(101) surface of α-cristobalite SiO2 with 4.9 Q³ silanols/nm², band of the antisymmetric C-H stretch of CH3 bonded to O (2 modes per cell) at the reacting site after the step O-HfCl3* + MeOH → O-HfCl2(OMe)* + HCl (earlier: HfCl4 binds at O-H and loses Cl as HCl), 1.6 nm² surface cell by PBEsol (remark: such values missed their lab check in r2SCAN+rVV10; the product may have lower forms) → harmonic wavenumber (intensity-weighted mean) 3008 cm-1